Calculated properties

compound & case & method & remark & result \\
\hline
hydroxylated α-cristobalite SiO$_2$(101) (single silanols, 4.9 OH/nm²) & reaction O-H* + AsCl3 → O-AsCl2* + HCl (first ligand exchange), simulation box cross-sectional area: 1.63 nm2 & HSE06-D3(BJ)//r2SCAN+rVV10 & - & computed thin-slab band gap with surface states for the starting surface 7.75 eV; slab HOMO energy vs. vacuum before reaction -9.19 eV; lowest unoccupied eigenvalue of the slab prior to the step (E$_{vac}$ = 0) -1.44 eV; computed energy gap of the thin slab including surface states at the reaction's saddle point 4.13 eV; computed thin-slab E$_g$ including surface states after reaction and desorption of any gaseous byproduct 6.21 eV; highest occupied level of the slab relative to the vacuum level after the reaction and removal of any gaseous product -8.39 eV \\
Si(110), with one H on each top Si atom & etch step H2O2(g) → H2O (near the surface, with no covalent bond to it) + O (on the site's own Si and its neighbour Si), with the surface's Si-Si parted (the first reaction of H2O2 near the Si-Si back bond of (*Si)(*SiH)SiF2; once the site has reacted with 1 HF), 1.25 nm² cell & HSE06-D3(BJ)//r2SCAN+rVV10 & its k-points omit Γ, so the gap may be too wide & computed electronic band gap of the thin slab prior to the step, with surface states included 2.49 eV; slab HOMO energy vs. vacuum before the reaction step -5.75 eV; vacuum-referenced lowest unoccupied eigenvalue of the slab prior to the step -3.26 eV; computed E$_{gap}$ (thin slab, incl. surface states, TS) 1.96 eV; computed HOMO–LUMO gap of the thin slab with the reaction products adsorbed, including surface states 2.49 eV \\
Si$_3$N$_4$ (amorphous, surface NH$_2$: 4.3 nm⁻², surface NH: 4.3 nm⁻²) & etch step (*N)2Si(OH)2 + H2O(g) + H2O(g) → (*N)Si(OH)3 + *NH + H2O(g) (H2O breaking the Si-N back bond, with a second H2O as the proton's relay; once the site has reacted with 1 H2O), attack on the 1.74 Å bond of the Si with pre-reaction bonds to O (1.65, 1.66 Å) and N (1.74, 1.74 Å), in a cell of 1.16 nm² & HSE06-D3(BJ)//r2SCAN+rVV10 & its edge-sharing tetrahedra may be unusually reactive; one patch of a glass that a learned potential made; one site of one small amorphous model; the surface is metastable, as it has a lower form & computed E$_g$ (thin slab with surface states, after the step, any gaseous product desorbed) 4.28 eV; highest occupied energy level of the slab relative to vacuum after the reaction step and removal of any gaseous product -5.19 eV; lowest unoccupied orbital energy ε$_{LUMO}$ of the slab relative to E$_{vac}$ (post-step, any volatile product removed) -0.91 eV \\